{"compound": "I2* ⟶ 2 I* on CoSi₂(111) with Si termination", "method": "rev-vdW-DF2", "remark": "not checked against measurements", "reaction energy (each species adsorbed separately) [eV]": -1.68}